Calculated properties

Formula; Symmetry; Case; Functional; Remark; Result; experiment
RbNi4In6; P-6m2, no. 187; -; SCAN; doubtful: it includes the strain energy of another functional's geometry; ΔHf -0.1 eV per atom; -
ScAlTa2O8; P2, no. 3; -; SevenNet-l3i5 (machine-learned potential); -; ΔHf -3.0 eV per atom; -
GeO; Cmc21, no. 36; -; rev-vdW-DF2; -; "lattice constant a 4.495 Å; unit-cell parameter b 4.782 Å; c 11.21 Å; crystal density 4.887 g/cm3; mean nearest-neighbour (NN) spacing 1.955 Å; shortest O–X distance (X in the first shell) 1.954 Å"; -
LaIn3; Pm-3m, no. 221; -; r2SCAN+D3(BJ); -; "DOS within ~0.2 eV of EF 0.501 states/eV per atom; avg. Fermi velocity vF 6.134 10⁵ m/s; G_VRH 32.86 GPa; modulus of elasticity (Hill average) 82.97 GPa; elastic stiffness constant C11 98.58 GPa; elastic stiffness constant C12 38.04 GPa"; -
Al2Ga2PSb3; Amm2, no. 38; at 1.5 GPa; DFT-PBEsol; -; cell volume per atom 26 Å^3/atom; -
Hf3TiNb2N6; P-3m1, no. 164; -; PET-OMat-S (machine-learned potential); -; ΔHf -1.5 eV per atom; -
GeTi3O8; P312, no. 149; -; DFT (LDA); -; cell volume per atom 23 Å^3/atom; -
B2 CoGa; Pm-3m; +3% biaxial strain in the (110) plane, other dimensions held; SevenNet-0 (machine-learned potential); -; lowest Γ-point phonon frequency excluding acoustic modes (imaginary reported as negative) 137.5 cm^-1; -
2H-SiC; P63mc, no. 186; -0.5% uniaxial strain along [0001]; DFT-PBEsol; -; lowest Γ-point phonon frequency excluding acoustic modes (imaginary reported as negative) 253.1 cm^-1; -
ordered Hf0.25Ti0.75O2; C222, no. 21; +0.75% uniaxial strain along [100]; DFT (LDA); -; cell volume per atom 12 Å^3/atom; -
PtIn2; Fm-3m; at 1 GPa; DFT-PBEsol; without LO-TO splitting; maximum zone-center phonon frequency (no LO-TO splitting) 143 cm^-1; -
Ir4CoCu4Al7; Cmm2; -2.25% biaxial strain in the (100) plane, other dimensions held; DFT (LDA); -; net spin moment 0.1 μB/atom; -
In2GaAlN4; Cm; +2% biaxial strain in the (001) plane, other dimensions held; DFT-PBE; -; "E_strained − E_unstrained 10.54 meV/atom; mean in-plane stress σ∥ (positive = tensile) 6.183 GPa"; -
ordered Sc0.5In0.5N; P4/mmm, no. 123; -; DFT-PBE; -; "G_VRH 111.5 GPa; modulus of elasticity (Hill average) 276.6 GPa; elastic stiffness constant C11 354.6 GPa; elastic stiffness constant C12 66.98 GPa; elastic stiffness constant C13 120.2 GPa"; -
TaNb4CN4; Amm2; at 12 GPa; DFT (r2SCAN); -; "distance from N to its farthest first-shell neighbor 2.244 Å; ΔV/V0 -3.403 %"; -
Sc2In3GaN6; P4mm; +2.4% uniaxial strain along [001]; DFT-PBE; -; "E_strained − E_unstrained 3.516 meV/atom; σ (uniaxial, tension positive) 3.687 GPa"; -
ordered SbTe0.5Se0.5; P3m1, no. 156; -; PBE+D3; doubtful: it includes the strain energy of another functional's geometry; ΔHf -0.2 eV per atom; -
RbNb2O5; Cmmm, no. 65; -2.25% biaxial strain in the (001) plane; DFT-PBEsol; -; "DOS within ~0.2 eV of EF 0.183 states/eV per atom; E_strained − E_unstrained 20.03 meV/atom; mean in-plane stress σ∥ (positive = tensile) -11.59 GPa"; -
cubic NbN; -; -; DFT (r2SCAN); doubtful: it includes the strain energy of another functional's geometry; ΔHf -1.1 eV per atom; NbN (hexagonal): formation enthalpy -56.8 kcal/mol
BaSrZr2O6; P4/mmm, no. 123; +6.75% shear strain between [100] and [001]; GW (G0W0@PBE); -; calculated bandgap 4.4 eV; -
In2TeS; R-3m; -; PET-MAD-S 1.6 (machine-learned potential); without LO-TO splitting; maximum zone-center phonon frequency (no LO-TO splitting) 134 cm^-1; -
HfZr2Al2N5; R-3m, no. 166; on the lattice of HfZr2V2N5; WC; -; DOS within ~0.2 eV of EF 0.237 states/eV per atom; -
HfO2; Pca21; +2.4% biaxial strain in the (010) plane; DFT-PBEsol; doubtful; me* 1.33 m_0; -
PtPdNi2Si4; Pm, no. 6; -1% biaxial strain in the (001) plane; DFT-PBE; -; cell volume per atom 14 Å^3/atom; -
Rb2K2Mn3O5; P-1, no. 2; -; PBE+U; -; highest spin magnetic moment among all atomic sites 4.520 μ_B; -
CoAu2Ag; Pmm2, no. 25; -; DFT-PBE; -; ΔHf 0.2 eV per atom; -
Li5BiO; F-43m, no. 216; -; DFT-PBE; doubtful: the gap is so narrow that the bands may be inverted; harmonic mean of the directional hole effective masses 0.088 m_0; -
Mo3ReS6Se2; P3m1, no. 156; +3% shear strain between [1-100] and [11-20]; GFN1-xTB (tight binding); -; "DOS within ~0.4 eV of EF 0.247 states/eV per atom; E_strained − E_unstrained 1.679 meV/atom; tangential stress 1.022 GPa"; -
CsCuS2; Cmcm, no. 63; -; DFT-PBEsol; without LO-TO splitting; maximum zone-center phonon frequency (no LO-TO splitting) 401 cm^-1; -
WMoN2; P-3m1; -; PET-OMAD-S (machine-learned potential); doubtful: the cells may differ in a second way, such as a distortion that only some of them made, so their differences needn't come from the stated change; energy relative to the ordered Cm structure 11.33 meV/atom; -
MoNiCuAl; Pmmm, no. 47; -0.5% biaxial strain in the (001) plane; PET-OMAD-S (machine-learned potential); -; cell volume per atom 13 Å^3/atom; -
half-Heusler ZrNiSn; F-43m; -1% biaxial strain in the (001) plane; PET-MAD-S 1.6 (machine-learned potential); without LO-TO splitting; maximum zone-center phonon frequency (no LO-TO splitting) 227 cm^-1; -